| compound | system | theory | remark | result |
|---|---|---|---|---|
| gas-phase reaction Rh(CH2CHCH2)3 + CH3OH → Rh(CH2CHCH2)2(CH3O) + CH3CHCH2 | - | transition-state theory with Eckart tunneling on r²SCAN-D4//ωB97X-D3(BJ) | the same calculation in ωB97M-V missed its lab check on rates | log10 k_HPL at 100 °C (k in cm³/molecule/s) -19.5; log10 k_HPL at 200 °C (k in cm³/molecule/s) -18.5; log10 k_HPL at 300 °C (k in cm³/molecule/s) -17.9; log10 k_HPL at 400 °C (k in cm³/molecule/s) -17.4 |
| gas-phase reaction CH3CH2OH + Si(OH)3(Si(OH)3) → SiH(OH)3 + Si(OH)3(OCH2CH3) | second reactant: a molecular model of an oxygen vacancy, which is an Si-Si bond; surface modeled: silica | transition-state theory with Eckart tunneling on ωB97M-V//ωB97X-D3(BJ) | not checked against measurements | log10 k_HPL at 100 °C (k in cm³/molecule/s) -29.0; log10 k_HPL at 200 °C (k in cm³/molecule/s) -26.3; log10 k_HPL at 300 °C (k in cm³/molecule/s) -24.5; log10 k_HPL at 400 °C (k in cm³/molecule/s) -23.2 |
| gas-phase reaction MoOF4 + SiH(OSiH3)3 → MoH(OSi(OSiH3)3)F4 | second reactant: a molecular model of a hydride; surface modeled: silica | transition-state theory with Eckart tunneling on ωB97M-V//ωB97X-D3(BJ) | not checked against measurements | log10 k_HPL at 100 °C (k in cm³/molecule/s) -32.7; log10 k_HPL at 200 °C (k in cm³/molecule/s) -29.0; log10 k_HPL at 300 °C (k in cm³/molecule/s) -26.6; log10 k_HPL at 400 °C (k in cm³/molecule/s) -24.9 |
| gas-phase reaction Si(OCH3)3(CH2CH2CH3) + Si(OH)(CH3)(OSiH3)2 → Si(CH3)(OSiH3)2(OSi(OCH3)2(CH2CH2CH3)) + CH3OH | second reactant: a molecular model of a silanol beside a methyl; surface modeled: a low-k organosilicate | transition-state theory with Eckart tunneling on r²SCAN-D4//ωB97X-D3(BJ) | not checked against measurements | log10 k_HPL at 100 °C (k in cm³/molecule/s) -25.9; log10 k_HPL at 200 °C (k in cm³/molecule/s) -24.4; log10 k_HPL at 300 °C (k in cm³/molecule/s) -23.3; log10 k_HPL at 400 °C (k in cm³/molecule/s) -22.5 |
| SiH2N(CH3)2 + H2 abstraction channel of the gas-phase H + SiH3N(CH3)2 reaction | - | transition-state theory with Eckart tunneling on CCSD(T)//ωB97X-D3(BJ) | this method's rates of abstraction were about tenfold off measurements | log10 k_HPL at 100 °C (k in cm³/molecule/s) -12.3; log10 k_HPL at 200 °C (k in cm³/molecule/s) -11.9; log10 k_HPL at 300 °C (k in cm³/molecule/s) -11.6; log10 k_HPL at 400 °C (k in cm³/molecule/s) -11.4 |
| gas-phase oxidative-addition pathway from Ru(C6H6) + CH3OH to RuH(C6H6)(CH3O) | - | transition-state theory with Eckart tunneling on PW6B95-D3(BJ)//ωB97X-D3(BJ) (ωB97X-V for some structures) | the same calculation in ωB97M-V missed its lab check on rates; needs a change of spin, so may be far slower; may be far slower at low pressure | log10 of the singlet-channel high-pressure limiting rate coefficient in cm³ molecule⁻¹ s⁻¹ at 100 °C -15.2; log10 of the singlet-channel high-pressure limiting rate coefficient in cm³ molecule⁻¹ s⁻¹ at 200 °C -15.1; log10 of the singlet-channel high-pressure limiting rate coefficient in cm³ molecule⁻¹ s⁻¹ at 300 °C -15.0; log10 of the singlet-channel high-pressure limiting rate coefficient in cm³ molecule⁻¹ s⁻¹ at 400 °C -15.0 |
| gas-phase protolysis Ru(EtCp)(dmpd) + HCOOH → Ru(EtCp)(HCOO) + Hdmpd | Hdmpd: 2,4-dimethyl-1,3-pentadiene, dmpd: 2,4-dimethylpentadienyl | transition-state theory with Eckart tunneling on ωB97M-V//ωB97X-D3(BJ) | this method missed its lab check on rates; part of the path wasn't followed, so the barrier may be higher | log10 k_HPL at 100 °C (k in cm³/molecule/s) -24.9; log10 k_HPL at 200 °C (k in cm³/molecule/s) -22.8; log10 k_HPL at 300 °C (k in cm³/molecule/s) -21.4; log10 k_HPL at 400 °C (k in cm³/molecule/s) -20.4 |
| gas-phase oxidative-addition pathway from RhCl(PF3)2 + H2 to RhH2Cl(PF3)2 | - | transition-state theory with Eckart tunneling on CCSD(T)//ωB97X-D3(BJ) | the same calculation in ωB97M-V missed its lab check on rates; in ωB97M-V at 300 °C it's limited by collisions, so only an upper bound; overstated, as the saddle lies below the reactants; may be far slower at low pressure; its basis overbinds saddles with such heavy atoms, so the barrier is probably too low | log10 k_HPL at 100 °C (k in cm³/molecule/s) -8.8; log10 k_HPL at 200 °C (k in cm³/molecule/s) -8.9; log10 k_HPL at 300 °C (k in cm³/molecule/s) -9.1; log10 k_HPL at 400 °C (k in cm³/molecule/s) -9.4 |
| the gas-phase reaction Hf(N(CH3)2)3Cp + cyclo[NHSiH2NHSiH2] → Hf(cyclo[NSiH2NHSiH2])(N(CH3)2)2Cp + HN(CH3)2 | second reactant: a molecular model of a silazane ring of two Si; surface modeled: silicon nitride | transition-state theory with Eckart tunneling on PW6B95-D3(BJ)//ωB97X-D3(BJ) | not checked against measurements; a structure keeps a stray imaginary mode | log10 k_HPL at 100 °C (k in cm³/molecule/s) -18.0; log10 k_HPL at 200 °C (k in cm³/molecule/s) -17.7; log10 k_HPL at 300 °C (k in cm³/molecule/s) -17.5; log10 k_HPL at 400 °C (k in cm³/molecule/s) -17.3 |
| TaF5 + SiCl3 → TaF4 + SiCl3F (abstraction, gas phase) | - | transition-state theory with Eckart tunneling on PW6B95-D3(BJ)//ωB97X-D3(BJ) | not checked against measurements; a lower saddle may exist; strong spin-orbit coupling is left out | log10 k_HPL at 100 °C (k in cm³/molecule/s) -16.6; log10 k_HPL at 200 °C (k in cm³/molecule/s) -16.3; log10 k_HPL at 300 °C (k in cm³/molecule/s) -16.1; log10 k_HPL at 400 °C (k in cm³/molecule/s) -15.9 |
| gas-phase reaction Si(CH3)3(NHSi(CH3)3) + Si(OH)3(Si(OH)3) → Si(CH3)3(Si(OH)3) + Si(CH3)3(NHSi(OH)3) | second reactant: a molecular model of an oxygen vacancy, which is an Si-Si bond; surface modeled: silica | transition-state theory with Eckart tunneling on PBE0-D3(BJ)//ωB97X-D3(BJ) | not checked against measurements | log10 k_HPL at 100 °C (k in cm³/molecule/s) -34.7; log10 k_HPL at 200 °C (k in cm³/molecule/s) -31.3; log10 k_HPL at 300 °C (k in cm³/molecule/s) -29.2; log10 k_HPL at 400 °C (k in cm³/molecule/s) -27.6 |
| gas-phase oxygen transfer Ru(C2H5)Cp(CO) + N2O → RuO(C2H5)Cp(CO) + N2 | - | transition-state theory with Eckart tunneling on PW6B95-D3(BJ)//ωB97X-D3(BJ) | the same calculation in ωB97M-V missed its lab check on rates; needs a change of spin, so may be far slower | log10 of the singlet-channel high-pressure limiting rate coefficient in cm³ molecule⁻¹ s⁻¹ at 100 °C -30.9; log10 of the singlet-channel high-pressure limiting rate coefficient in cm³ molecule⁻¹ s⁻¹ at 200 °C -27.2; log10 of the singlet-channel high-pressure limiting rate coefficient in cm³ molecule⁻¹ s⁻¹ at 300 °C -24.7; log10 of the singlet-channel high-pressure limiting rate coefficient in cm³ molecule⁻¹ s⁻¹ at 400 °C -22.9 |
| vapor-phase addition reaction between Nb((CH3)3CN)(N(CH3)2)3 and SiH4 that yields Nb((CH3)3CNH)(N(CH3)2)3(SiH3) | - | transition-state theory with Eckart tunneling on PBE0-D3(BJ)//ωB97X-D3(BJ) | not checked against measurements; may be far slower at low pressure | log10 k_HPL at 100 °C (k in cm³/molecule/s) -27.4; log10 k_HPL at 200 °C (k in cm³/molecule/s) -24.4; log10 k_HPL at 300 °C (k in cm³/molecule/s) -22.4; log10 k_HPL at 400 °C (k in cm³/molecule/s) -20.9 |
| gas-phase reaction between GeH4 and SiCl2 yielding the insertion product GeH3SiHCl2 | - | transition-state theory with Eckart tunneling on ωB97M-V//ωB97X-D3(BJ) | this method missed its lab check on rates; may be far slower at low pressure | log10 k_HPL at 100 °C (k in cm³/molecule/s) -26.2; log10 k_HPL at 200 °C (k in cm³/molecule/s) -23.4; log10 k_HPL at 300 °C (k in cm³/molecule/s) -21.5; log10 k_HPL at 400 °C (k in cm³/molecule/s) -20.2 |
| the gas-phase ligand exchange TiI4 + SiH(CH3)3 → TiHI3 + SiI(CH3)3 | - | transition-state theory with Eckart tunneling on ωB97M-V//ωB97X-D3(BJ) | not checked against measurements | log10 k_HPL at 100 °C (k in cm³/molecule/s) -27.2; log10 k_HPL at 200 °C (k in cm³/molecule/s) -24.5; log10 k_HPL at 300 °C (k in cm³/molecule/s) -22.8; log10 k_HPL at 400 °C (k in cm³/molecule/s) -21.6 |
| homogeneous gas-phase ligand metathesis TiCl4 + SiH3N(CH3)2 → Ti(N(CH3)2)Cl3 + SiH3Cl | - | transition-state theory with Eckart tunneling on CCSD(T)//ωB97X-D3(BJ) | not checked against measurements; its basis overbinds saddles with such heavy atoms, so the barrier is probably too low | log10 k_HPL at 100 °C (k in cm³/molecule/s) -20.8; log10 k_HPL at 200 °C (k in cm³/molecule/s) -19.7; log10 k_HPL at 300 °C (k in cm³/molecule/s) -19.0; log10 k_HPL at 400 °C (k in cm³/molecule/s) -18.4 |
| the gas-phase ligand exchange B(CH3)3 + Zn(C2H5)2 → B(CH2CH3)(CH3)2 + Zn(C2H5)(CH3) | - | transition-state theory with Eckart tunneling on PW6B95-D3(BJ)//ωB97X-D3(BJ) | not checked against measurements | log10 k_HPL at 100 °C (k in cm³/molecule/s) -18.7; log10 k_HPL at 200 °C (k in cm³/molecule/s) -18.1; log10 k_HPL at 300 °C (k in cm³/molecule/s) -17.7; log10 k_HPL at 400 °C (k in cm³/molecule/s) -17.3 |
| the gas-phase oxidative addition Pt(acac)2 + HCl → PtH(acac)2Cl | acac: acetylacetonate | transition-state theory with Eckart tunneling on r²SCAN-D4//ωB97X-D3(BJ) | the same calculation in ωB97M-V missed its lab check on rates; a far lower saddle may exist; may be far slower at low pressure | log10 k_HPL at 100 °C (k in cm³/molecule/s) -46.7; log10 k_HPL at 200 °C (k in cm³/molecule/s) -39.5; log10 k_HPL at 300 °C (k in cm³/molecule/s) -34.8; log10 k_HPL at 400 °C (k in cm³/molecule/s) -31.5 |
| the gas-phase addition WO2Cl2 + SiH4 → WO(SiH3)(OH)Cl2 | - | transition-state theory with Eckart tunneling on PW6B95-D3(BJ)//ωB97X-D3(BJ) | not checked against measurements; may be far slower at low pressure | log10 k_HPL at 100 °C (k in cm³/molecule/s) -34.9; log10 k_HPL at 200 °C (k in cm³/molecule/s) -30.4; log10 k_HPL at 300 °C (k in cm³/molecule/s) -27.4; log10 k_HPL at 400 °C (k in cm³/molecule/s) -25.2 |
| gas-phase reaction RuO4 + cyclo[NHSiH2NHSiH2] → RuO3(cyclo[NSiH2NHSiH2])(OH) | second reactant: a molecular model of a silazane ring of two Si; surface modeled: silicon nitride | transition-state theory with Eckart tunneling on PBE0-D3(BJ)//ωB97X-D3(BJ) | not checked against measurements; a structure keeps a stray imaginary mode; spin-contaminated | log10 k_HPL at 100 °C (k in cm³/molecule/s) -31.0; log10 k_HPL at 200 °C (k in cm³/molecule/s) -27.4; log10 k_HPL at 300 °C (k in cm³/molecule/s) -25.1; log10 k_HPL at 400 °C (k in cm³/molecule/s) -23.4 |
| WBr5 + CH3 → WBr4 + CH3Br (abstraction, gas phase) | - | transition-state theory with Eckart tunneling on PW6B95-D3(BJ)//ωB97X-D3(BJ) | not checked against measurements; overstated, as the saddle lies below the reactants; strong spin-orbit coupling is left out | log10 k_HPL at 100 °C (k in cm³/molecule/s) -11.5; log10 k_HPL at 200 °C (k in cm³/molecule/s) -11.7; log10 k_HPL at 300 °C (k in cm³/molecule/s) -11.8; log10 k_HPL at 400 °C (k in cm³/molecule/s) -11.8 |
| Ir(acac)(cod) + H2 → IrH2(acac)(cod) (oxidative addition, gas phase) | acac: acetylacetonate, cod: 1,5-cyclooctadiene | transition-state theory with Eckart tunneling on PBE0-D3(BJ)//ωB97X-D3(BJ) | the same calculation in ωB97M-V missed its lab check on rates; may be far slower at low pressure | log10 k_HPL at 100 °C (k in cm³/molecule/s) -19.1; log10 k_HPL at 200 °C (k in cm³/molecule/s) -17.6; log10 k_HPL at 300 °C (k in cm³/molecule/s) -16.7; log10 k_HPL at 400 °C (k in cm³/molecule/s) -16.0 |
| Ni(TMEDA)Cl2 + SiH2Cl2 → NiH(TMEDA)Cl + SiHCl3 (ligand exchange, gas phase) | tmeda: tetramethylethylenediamine | transition-state theory with Eckart tunneling on ωB97M-V//ωB97X-D3(BJ) | not checked against measurements | log10 k_HPL at 100 °C (k in cm³/molecule/s) -21.6; log10 k_HPL at 200 °C (k in cm³/molecule/s) -20.5; log10 k_HPL at 300 °C (k in cm³/molecule/s) -19.7; log10 k_HPL at 400 °C (k in cm³/molecule/s) -19.1 |
| gas-phase protolysis Ru(CH3)Cp(CO)2 + N2H4 → Ru(NH2NH)Cp(CO)2 + CH4 | - | transition-state theory with Eckart tunneling on PW6B95-D3(BJ)//ωB97X-D3(BJ) | the same calculation in ωB97M-V missed its lab check on rates | log10 k_HPL at 100 °C (k in cm³/molecule/s) -39.4; log10 k_HPL at 200 °C (k in cm³/molecule/s) -34.4; log10 k_HPL at 300 °C (k in cm³/molecule/s) -30.9; log10 k_HPL at 400 °C (k in cm³/molecule/s) -28.5 |
| gas-phase abstraction Cu(iPr-amd) + OH → Cu(CH3CH(CH2)NC(CH3)NCH(CH3)CH3) + H2O | iPr-amd: N,N'-diisopropylacetamidinate | transition-state theory with Eckart tunneling on r²SCAN-D4//ωB97X-D3(BJ) | not checked against measurements; in ωB97M-V at 300 °C it's limited by collisions, so only an upper bound; overstated, as the saddle lies below the reactants; the pair may be trapped as a complex | log10 k_HPL at 100 °C (k in cm³/molecule/s) -9.3; log10 k_HPL at 200 °C (k in cm³/molecule/s) -9.2; log10 k_HPL at 300 °C (k in cm³/molecule/s) -9.2; log10 k_HPL at 400 °C (k in cm³/molecule/s) -9.1 |
| SiH2Cl2 + NH2 → SiHCl2 + NH3 (abstraction, gas phase) | - | transition-state theory with Eckart tunneling on PBE0-D3(BJ)//ωB97X-D3(BJ) | - | log10 k_HPL at 100 °C (k in cm³/molecule/s) -12.8; log10 k_HPL at 200 °C (k in cm³/molecule/s) -12.7; log10 k_HPL at 300 °C (k in cm³/molecule/s) -12.7; log10 k_HPL at 400 °C (k in cm³/molecule/s) -12.6 |
| gas-phase reaction MoOF4 + C6H5OH → MoO(OC6H5)F3 + HF | second reactant: a molecular model of a phenolic hydroxyl; surface modeled: an oxidised carbon mask, or a resist | transition-state theory with Eckart tunneling on r²SCAN-D4//ωB97X-D3(BJ) | not checked against measurements | log10 k_HPL at 100 °C (k in cm³/molecule/s) -16.8; log10 k_HPL at 200 °C (k in cm³/molecule/s) -16.5; log10 k_HPL at 300 °C (k in cm³/molecule/s) -16.3; log10 k_HPL at 400 °C (k in cm³/molecule/s) -16.1 |
| gas-phase protolysis NiCp2 + HCl → NiCpCl + CpH | - | transition-state theory with Eckart tunneling on PW6B95-D3(BJ)//ωB97X-D3(BJ) | the same calculation in ωB97M-V missed its lab check on rates; part of the path wasn't followed, so the barrier may be higher | log10 k_HPL at 100 °C (k in cm³/molecule/s) -20.3; log10 k_HPL at 200 °C (k in cm³/molecule/s) -18.6; log10 k_HPL at 300 °C (k in cm³/molecule/s) -17.4; log10 k_HPL at 400 °C (k in cm³/molecule/s) -16.6 |
| MoO2Cl2 + Si2H6 → MoH(O)2Cl + SiH3SiH2Cl (gas-phase ligand exchange) | - | transition-state theory with Eckart tunneling on ωB97M-V//ωB97X-D3(BJ) | not checked against measurements | log10 k_HPL at 100 °C (k in cm³/molecule/s) -29.7; log10 k_HPL at 200 °C (k in cm³/molecule/s) -26.5; log10 k_HPL at 300 °C (k in cm³/molecule/s) -24.3; log10 k_HPL at 400 °C (k in cm³/molecule/s) -22.8 |
| protonolysis reaction TiBr4 + HN(CH3)2 → Ti(N(CH3)2)Br3 + HBr in the gas phase | - | transition-state theory with Eckart tunneling on ωB97M-V//ωB97X-D3(BJ) | this method missed its lab check on rates | log10 k_HPL at 100 °C (k in cm³/molecule/s) -19.8; log10 k_HPL at 200 °C (k in cm³/molecule/s) -18.6; log10 k_HPL at 300 °C (k in cm³/molecule/s) -17.7; log10 k_HPL at 400 °C (k in cm³/molecule/s) -17.1 |
| BCl3 + SiCl3 → BCl2 + SiCl4 (abstraction, gas phase) | - | transition-state theory with Eckart tunneling on CCSD(T)//ωB97X-D3(BJ) | this method's rates of abstraction were about tenfold off measurements | log10 k_HPL at 100 °C (k in cm³/molecule/s) -24.0; log10 k_HPL at 200 °C (k in cm³/molecule/s) -22.1; log10 k_HPL at 300 °C (k in cm³/molecule/s) -20.7; log10 k_HPL at 400 °C (k in cm³/molecule/s) -19.8 |
| the gas-phase ligand exchange Ir(C2H4)2Cp + AlH3 → IrH(C2H4)2 + AlH2Cp | - | transition-state theory with Eckart tunneling on r²SCAN-D4//ωB97X-D3(BJ) | not checked against measurements; one step's saddle wasn't found in DFT | log10 k_HPL at 100 °C (k in cm³/molecule/s) -19.1; log10 k_HPL at 200 °C (k in cm³/molecule/s) -16.8; log10 k_HPL at 300 °C (k in cm³/molecule/s) -15.9; log10 k_HPL at 400 °C (k in cm³/molecule/s) -15.5 |